Computed values

MgCd2ZnS2O2 (Pm) / MACE-MPA-0 (machine-learned potential) / polycrystalline transverse sound velocity 2.218 km s⁻¹ / Debye temperature from elastic constants 280.4 K
Na2HgBr3Cl (Amm2) / PET-OMAD-S+D3(BJ) (machine-learned potential) / polycrystalline transverse sound velocity 1.445 km s⁻¹ / Debye temperature from elastic constants 161.1 K
BaLaAgS3 (Cmcm) / PBEsol / polycrystalline transverse sound velocity 1.647 km s⁻¹ / Debye temperature from elastic constants 188.6 K
ScAgZnSn (Pmmm) / HSE06 / polycrystalline transverse sound velocity 2.369 km s⁻¹ / Debye temperature from elastic constants 292.0 K
Ca4PSbBr2 (P2/m) / PBEsol / polycrystalline transverse sound velocity 2.327 km s⁻¹ / Debye temperature from elastic constants 252.2 K
Zr4Si4Se3S (I4mm) / LDA / polycrystalline transverse sound velocity 3.671 km s⁻¹ / Debye temperature from elastic constants 467.8 K
Zn2HfO4 (Imma) / PBEsol / polycrystalline transverse sound velocity 2.761 km s⁻¹ / Debye temperature from elastic constants 406.7 K
PtPN (P213) / MACE-MPA-0 (machine-learned potential) / polycrystalline transverse sound velocity 1.987 km s⁻¹ / Debye temperature from elastic constants 284.4 K
Ga5N4As (Imm2) / PBEsol / polycrystalline transverse sound velocity 3.592 km s⁻¹ / Debye temperature from elastic constants 504.8 K
Rb2HCl (P4/mmm) / LDA / polycrystalline transverse sound velocity 1.839 km s⁻¹ / Debye temperature from elastic constants 196.1 K
Ti3VNiZn (Imm2) / PBEsol / polycrystalline transverse sound velocity 2.804 km s⁻¹ / Debye temperature from elastic constants 386.5 K
HgZn5Te6 (C222) / PBEsol / polycrystalline transverse sound velocity 1.884 km s⁻¹ / Debye temperature from elastic constants 204.2 K
In2Al2AsSb3 (P-4m2) / PBEsol / polycrystalline transverse sound velocity 2.288 km s⁻¹ / Debye temperature from elastic constants 243.8 K
Sc3MnIn2 (P4/mmm) / PBEsol / polycrystalline transverse sound velocity 2.670 km s⁻¹ / Debye temperature from elastic constants 329.6 K
Pd9In2Sn (P-3m1) / PET-OMat-S (machine-learned potential) / polycrystalline transverse sound velocity 1.921 km s⁻¹ / Debye temperature from elastic constants 253.5 K
Y4Sb3As (Pm-3m) / PET-OMAD-S (machine-learned potential) / polycrystalline transverse sound velocity 2.473 km s⁻¹ / Debye temperature from elastic constants 270.9 K
BaGd2O3 (C2/m) / r2SCAN / polycrystalline transverse sound velocity 2.865 km s⁻¹ / Debye temperature from elastic constants 372.2 K
In3GaSb4 (P-4m2) / HSEsol / polycrystalline transverse sound velocity 2.153 km s⁻¹ / Debye temperature from elastic constants 223.8 K
Ni2PtCo (P4/mmm) / HSE06 (remark: doubtful: the cell isn't fully relaxed) / polycrystalline transverse sound velocity 2.575 km s⁻¹ / Debye temperature from elastic constants 367.2 K
LaYSe3 (Fdd2) / PET-OMAD-S (machine-learned potential) / polycrystalline transverse sound velocity 1.738 km s⁻¹ / Debye temperature from elastic constants 184.1 K
TiNbTa4C6 (C2/m) / PET-OMAD-S (machine-learned potential) / polycrystalline transverse sound velocity 3.616 km s⁻¹ / Debye temperature from elastic constants 542.2 K
NbNiRhAl3 (I4/mmm) / PET-OMat-S (machine-learned potential) / polycrystalline transverse sound velocity 3.168 km s⁻¹ / Debye temperature from elastic constants 436.1 K
Ga2AlAsSeS2 (Cm) / PBEsol / polycrystalline transverse sound velocity 2.503 km s⁻¹ / Debye temperature from elastic constants 292.8 K
Cs6Au2IBr3 (C2) / PET-OMat-S (machine-learned potential) / polycrystalline transverse sound velocity 1.055 km s⁻¹ / Debye temperature from elastic constants 93.35 K